DD-PBE0 on HSE06 geometries predicts that the Zn_Ga-Zn_Ga complex in hexagonal GaN (charge -1, spin 1/2, about Cs symmetry, nucleus: Ga with 4 N at 1.92 to 1.95 Å, 3.7 Å from the atom with the most spin, mean of 2 alike) has a ⁶⁹Ga quadrupole coupling constant of -6.53 MHz and an atomic spin population (Voronoi partitioning) of -0.002 electrons.
HSE predicts that the Fe_Ga-Ca_Ga complex in β-Ga2O3 (space group No. 12) (charge +1, spin 3/2, on the Ga site with 6 O at a mean 2.00 Å and the Ga site with 6 O at a mean 2.00 Å, about C1 symmetry, nucleus: Ga with 6 O at 1.91 to 2.11 Å, 3.06 Å from the atom with the most spin) (remark: the ground state is unsure) has a ⁶⁹Ga quadrupole coupling constant of 14.1 MHz, a quadrupole asymmetry parameter of 0.63, an atomic spin population (Voronoi partitioning) of 0.002 electrons, an integrated s spin density inside the atomic PAW sphere of 0.001 electrons, a site-projected net spin of p character (PAW sphere) of 0.001 electrons and a d-orbital spin population in the atom's PAW sphere of -0.001 electrons.